We ran DFT-LDA on Ga2NP in R3m (-3% biaxial strain in the (0001) plane) and found that its volume is 14.6 Å³/atom.
When VZrTaO6 in P42nm is calculated with PET-OMat-S (machine-learned potential), the volume is 12.1 Å³/atom.
We ran HSE on Heusler Co2MnGa (+0.8% uniaxial strain along [110]) (remark: doubtful) and found that its volume is 13.6 Å³/atom.
We ran GGA-PBEsol on La3P2Te in Immm (remark: doubtful: it relaxed to a cell whose proportions differ from the given one's by over 8%) and found that its volume is 28.6 Å³/atom.